Computed values

Within r²SCAN with semicore states, an In atom (bonded to 6 O at 2.09 to 2.55 Å) in amorphous oxide with a metal composition of In:Ga:Zn = 3:1:2 (quenched, defect-free, sample ID 4) (remark: such values missed their lab check, which had only other elements; a learned potential made the glass) is found to have a ¹¹⁵In NQCC (C_Q) of 227 MHz.

Within r2SCAN, an In atom (neighbours O at 2.07, 2.16, 2.18, 2.20 and 2.52 Å; H at 1.86 Å; nearest metal Ga at 3.01 Å; 1.86 Å from the defect) at an O vacancy holding one H (charge -1; as H on metal; the missing O was bonded to 3 In; nearest metals In at 1.9 Å, In at 2.0 Å, In at 2.2 Å, Zn at 3.0 Å and In at 3.1 Å) in a-InGaZnO<sub>4</sub> (remark: such values missed their lab check, which had only other elements; a learned potential made the glass; it may ionize in a larger cell; metals trap two of the electrons, and in HSE06 such forms are almost never as stable as charge +1; the sign means little, as η is near 1) is found to have a ¹¹⁵In NQCC (C_Q) of -271 MHz and an asymmetry parameter of the nuclear quadrupole interaction of 0.96.

Within HSE06 on r²SCAN geometries, an In atom (bonded to 5 O at 2.06 to 2.47 Å) in amorphous oxide with a metal composition of In:Ga:Zn = 2:1:1 (quenched, defect-free, sample ID 1) (remark: such values missed their lab check, which had only other elements; a learned potential made the glass) is found to have a ¹¹⁵In NQCC (C_Q) of 298 MHz.

Within r2SCAN, an In atom (bonded to 5 O; 3.62 Å from the defect) at interstitial H (charge +1; as a hydroxyl; nearest metals Zn at 2.3 Å, Ga at 2.4 Å, Ga at 2.7 Å, Zn at 2.9 Å and Zn at 3.1 Å) in amorphous oxide with a metal composition of In:Ga:Zn = 1:1:2 (remark: such values missed their lab check, which had only other elements; a learned potential made the glass; includes a lasting rearrangement of the glass; the sign means little, as η is near 1) is found to have a ¹¹⁵In NQCC (C_Q) of 273 MHz and an asymmetry parameter of the nuclear quadrupole interaction of 0.90.

An In atom (bonded to 6 O; 3.63 Å from the defect) at an O vacancy (charge 0; the missing O was bonded to 3 In; nearest metals In at 1.8 Å, In at 2.0 Å, In at 2.0 Å, Ga at 3.2 Å and In at 3.6 Å) in amorphous In-Ga oxide (In:Ga = 1:1) was studied in LAK on r²SCAN geometries (remark: such values missed their lab check, which had only other elements; a learned potential made the glass), where its ¹¹⁵In NQCC (C_Q) equals -403 MHz.

An In atom (bonded to 5 O; 3.06 Å from the defect) at interstitial H (charge +1; as a hydroxyl; nearest metals In at 2.9 Å, In at 2.9 Å, In at 2.9 Å, In at 3.1 Å and In at 3.1 Å) in amorphous In2O3 was studied in HSE06 on r²SCAN geometries (remark: such values missed their lab check, which had only other elements; a learned potential made the glass), where its ¹¹⁵In NQCC (C_Q) equals -183 MHz.

Within LAK on r²SCAN geometries, an In atom (bonded to 6 O; 3.47 Å from the defect) at an O vacancy (charge +2; the missing O was bonded to 1 In and 2 Ga; nearest metals Ga at 2.6 Å, In at 2.7 Å, Ga at 2.8 Å, Zn at 3.3 Å and Ga at 3.3 Å) in amorphous oxide with a metal composition of In:Ga:Zn = 2:1:2 (remark: such values missed their lab check, which had only other elements; a learned potential made the glass) is found to have a ¹¹⁵In NQCC (C_Q) of -145 MHz.

An In atom (bonded to 5 O; 2.48 Å from the defect) at interstitial H (charge -1; as H on metal; nearest metals In at 1.8 Å, In at 2.5 Å, In at 2.9 Å, Zn at 3.3 Å and Zn at 3.5 Å) in amorphous oxide with a metal composition of In:Ga:Zn = 4:1:1 was studied in LAK on r²SCAN geometries (remark: such values missed their lab check, which had only other elements; a learned potential made the glass; usually not the lowest form at this charge; includes a lasting rearrangement of the glass), where its ¹¹⁵In NQCC (C_Q) equals 334 MHz.